Computed values

We ran HSE06 on r2SCAN+rVV10 geometries on polar orthorhombic (Pca21) HfO2 ((101) film at -3% biaxial strain, uniform polarization reversal through the tetragonal structure) (remark: not checked against measurements; the tetragonal structure is no minimum here, so the path may pass by others) and found that its switching barrier is 64.4 meV per formula unit. When the reaction H* + H* → H2(g) (recombinative desorption) at neighbouring atoms of two dimers in one row (Ge-H and Ge-H) on Ge(001)-(2×1):H at an in-plane strain of −3.0% (2.41 nm² cell) is calculated with rev-vdW-DF2//r2SCAN+rVV10 (remark: not checked against measurements; its electronic state is in doubt), the reaction energy (to the adsorbed products, before desorption) is 1.30 eV and the desorption energy of the gaseous product is -0.13 eV. When gaseous SiMe3I⁺ (doublet, cation of: iodotrimethylsilane) is calculated with ωB97X-D3(BJ), the Si-C distance (center to ligand) is 1.840 Å, the Si-I distance is 2.639 Å, the smallest C-Si-C angle is 116 degrees, the largest C-Si-C angle is 117 degrees, the smallest C-Si-I angle is 97 degrees and the largest C-Si-I angle is 103 degrees. We ran HSE06 ΔSCF on r2SCAN geometries on a Zn atom (with a share of the trapped electrons; neighbours O at 1.95, 2.10 and 2.28 Å; nearest metal In at 2.68 Å; 2.45 Å from the defect) at interstitial H (charge -1; as a hydroxyl; nearest metals Zn at 2.4 Å, Zn at 2.4 Å, In at 2.7 Å, In at 2.7 Å and Ga at 2.7 Å) in amorphous 5:1:3 indium-gallium-zinc oxide (remark: not checked against measurements; a learned potential made the glass; it may ionize in a larger cell; metals trap two of the electrons, and in HSE06 such forms are almost never as stable as charge +1; without the cell's charged background, about 0.2 eV higher per unit of positive charge) and found that its core-level Zn 2p binding-energy shift (relative to its element's mean in the defect-free film) is 0.05 eV.